| Formula | Symmetry | Theory | Wire-grid extinction ratio at 248 nm [dB] | Wire-grid transmittance at 248 nm [%] |
|---|---|---|---|---|
| IrInSr3O6 | R-3c, rhombohedral | Meep, on r²SCAN with the gap of HSE06 | 6.4 | 78 |